PBEsol predicts that perovskite BaTiO3 with 1 Y for Ba and 1 Al for Ti in 8 formula units (one quasi-random cell, stress-free) (remark: not checked against measurements) has an energy relative to 0.875 perovskite BaTiO3 + 0.125 perovskite YAlO3 of 177.8 meV per formula unit.